formula  system  functional  remark  isotropic ¹¹¹Cd hyperfine coupling a [MHz]  axial ¹¹¹Cd hyperfine coupling b (A∥ = a + 2b) [MHz]
gallium mononitride  cadmium-on-gallium substitution complexed with a manganese-on-gallium substitution (Cd_Ga–Mn_Ga), charge -1, spin 2, about Cs symmetry, nucleus: Cd with 4 N at 2.17 to 2.22 Å, part of the defect, 3.1 Å from the atom with the most spin  r2SCAN on HSE06 geometries  the isotropic part lacks core polarization  -15.4  0.27